1. W2PtSi3 in Cm, no. 8, keeping the W2GeSi3 lattice: WC density of states N(E) averaged over approximately EF ± 0.2 eV 0.469 states/eV per atom
2. In2AlPSb2 in P3m1: PBE lowest optical-branch frequency at the BZ center (negative for an imaginary mode) 37.56 cm⁻¹